We ran HSE06 on a (11-20) slab of Cu2UP2 (space group P-3m1, #164) (t_film = 5.8 Å) (remark: doubtful: it includes the strain energy of another functional's geometry) and found that its specific surface energy is 1.16 J m⁻².
When a (010) slab of Sn2Au3Pd4 (space group C2/m, #12) (t_film = 4.1 Å) is calculated with r²SCAN, the specific surface energy is 1.11 J m⁻².
We ran LDA on a (110) slab of ZnAg8Au2 (space group C2/m, #12) (t_film = 7.8 Å) (remark: doubtful: it includes the strain energy of another functional's geometry) and found that its specific surface energy is 1.58 J m⁻².
When a (110) slab of FeWV2 (space group Fm-3m, #225) (t_film = 4.2 Å) is calculated with PBEsol, the specific surface energy is 3.04 J m⁻².